Simulation summary

## gas-phase reaction Be(NH2)2 → Be(NH2) + NH2
PBE0-D3(BJ) results
d(Be-N) to the leaving ligand in the reactant: 1.507 Å
total bond order to the leaving ligand (Wiberg-Mayer analysis): 0.53
relaxed force constant of the bond that breaks: 441 N/m
Σq_Bader over the atoms of the leaving ligand, reactant state: -0.86 e
vertical electronic dissociation energy (unrelaxed fragments): 489 kJ/mol